Simulation summary

Task: estimate the BLYP result for AgPN2 (space group I-42d) (at 16 GPa).
Answer: calculated energy gap 2.2 eV